Computed values

Within r2SCAN+rVV10, the etch step (*Ge)Ge(OH)3 + HF(g) → *GeH + GeF(OH)3(g) (HF breaking the last Ge-Ge back bond) on Ge(111) with a monolayer of H (one on each outermost Ge atom) (1.25 nm² cell) is found to have a change in surface-normal dipole per cell at the TS vs. the pre-reaction surface (outward positive) of -0.16 e Å, a Hirshfeld charge on the reacting F atom at the transition state of -0.24 e, a Hirshfeld charge on the reacting H atom at the transition state of 0.01 e and a Δμ per cell along the outward normal (final minus initial surface, any gaseous product removed) of 0.08 e Å.